Computed values

At the r2SCAN+rVV10 level, Sr2Sc2O5 [C2/m] shows a CBM effective mass of 0.86 m_e. At the r2SCAN+SOC level, FrRb2Br3 [P-3m1] shows a CBM effective mass of 0.38 m_e.